{"formula": "single HCl molecule on suspended single-layer h-BN containing a one-ring, six-atom vacancy with 6 singly H-terminated edge atoms", "case": "at the TS for diffusion through the layer", "xc": "HSE06-D3(BJ) on r2SCAN+rVV10 geometries", "theoretical occupied–unoccupied gap at the Brillouin-zone centre (72-atom periodic sheet) [eV]": 5.63}
{"formula": "CO (one molecule) on hexagonal bilayer SiO₂ (free-standing, no defects)", "case": "in its well within the opening", "xc": "r2SCAN+rVV10", "theoretical occupied–unoccupied gap at the Brillouin-zone centre (84-atom periodic sheet) [eV]": 5.22}